Computed values

When a substrate-free SnO₂ film (tetragonal rutile, P42/mnm) with (110) orientation and 4 layers of cations (2×1 cell, with 4 HF taken up on each face per 43 Å² cell) is calculated with r²SCAN+rVV10 (remark: not checked against measurements), the in-plane surface stress τ in the direction of the 6.40 Å cell vector (positive in tension) is 0.17 N/m, the surface stress perpendicular to the 6.40 Å cell edge (tensile positive) is 0.36 N/m and the magnitude of the shear component of the surface stress along the 6.40 Å axis is 0.00 N/m.